[r2SCAN+rVV10] Ba₃ThTe₇ [Imm2, orthorhombic]: bulk modulus K = 34 GPa
[r²SCAN] KLiTiF₆ [P312, trigonal]: crystallographic density Dx = 2.60 g/cc, decomposition energy (negative if stable) = 8 meV per atom, cohesive energy per atom = 4.89 eV/atom
[r2SCAN+rVV10] NaPb₄S₅ [Immm, orthorhombic]: volume = 24.9 Å3/atom
[r²SCAN] SrRh2B2 [Fddd]: net magnetic moment μ = 0.00 Bohr magnetons per atom
[TASK] Ba₃(PO₄)₂ [R-3m, rhombohedral]: calculated Eg^dir − Eg (TASK) = 0.02 eV
[r2SCAN+U] Na3CuFe2O6 [C2/m]: formation energy from the elements = -1.56 eV/atom
[r2SCAN+rVV10] Sc₂SeS₂ [Fddd, orthorhombic]: formation energy from the elements = -2.13 eV/atom
[HSE] Zn2SnSe4 [I-42m]: calculated minimum direct band gap = 1.99 eV, calculated Eg (with SOC) = 1.87 eV
[Boltzmann equation in r2SCAN+rVV10] Ca₅Ga₂As₆ [Pbam, orthorhombic], temperature: 300, grain: 30: average lattice thermal conductivity at 300 K from the Boltzmann transport equation with r2SCAN = 2.86 W m-1 K-1, 300 K lattice thermal conductivity (LTC) in the lowest-κ direction from r2SCAN Boltzmann transport calculations = 2.19 W m-1 K-1, κL anisotropy (max/min) at 300 K from the r²SCAN phonon BTE = 1.88, average phonon linewidth-to-frequency ratio at 300 K from the Boltzmann transport equation with r2SCAN = 1.43 %, relative coherence contribution to the lattice thermal conductivity at 300 K (BTE, r2SCAN) = 10.03 %, κl,avg at T = 300 K and grain size d = 30 nm from r²SCAN Boltzmann transport calculations = 1.64 W m-1 K-1
[r2SCAN+rVV10] Al4CO4 [Cmc21]: net magnetic moment μ = 0.00 Bohr magnetons per atom
[r²SCAN] Zr₅GeSb₃ [P6₃/mcm, hexagonal]: volume = 21.2 Å3/atom
[r²SCAN] SnSiO₄ [P3₁21, trigonal]: bulk modulus K = 28 GPa